DFT results

Q: What does TASK on r2SCAN+rVV10 geometries give for fluorine-doped 2H-MoTe$_{2}$ (P63/mmc) at a doping level of 5.4×10²⁰ atoms/cm³ (2.08% Te-site substitution) (bulk, supercell with neutral dopants, fixed undoped r2SCAN+rVV10 lattice, Wyckoff site symmetry m, spin-orbit coupling omitted) (remark: not checked against measurements; another form is close in energy, and other methods may prefer it)?
A: The theoretical average energy above E$_{v}$ of the dopant-induced gap band in the majority-spin channel is 0.26 eV, the theoretical onset of the in-gap majority-spin impurity band (VBM set to zero) is 0.25 eV, the theoretical top of the spin-up (majority) in-gap impurity band, referenced to the valence band top is 0.29 eV, the electron occupancy of the in-gap impurity band in the majority-spin channel is 100 %, the fraction of the majority-spin in-gap impurity band localized on F is 4 % and the percentage of the dopant-induced majority-spin band in the gap residing on the atoms next to fluorine is 53 %.

Q: What does r2SCAN meta-GGA give for crystalline InAlP$_{2}$ (P-4m2) with 3.4×10²⁰ cm⁻³ of Ge impurities at 3.12% Al-site occupancy (non-SOC calculation, ordered alloy host at its undoped r2SCAN lattice constants, periodic neutral impurity array) (remark: not checked against measurements)?
A: The doped-to-undoped conduction band velocity ratio at the filling level for one electron per dopant, corrected for supercell band folding is 1, the spectral weight of the unfolded conduction band at the hypothetical E$_{F}$ for n = N$_{dopant}$ is 94 %, the proportion of conduction-band wavefunction weight on Ge sites at E$_{F}$ assuming one electron per dopant is 3.3 % and the host CB weight on the substitution site before doping (at E$_{F}$ for one electron per dopant) is 0.6 %.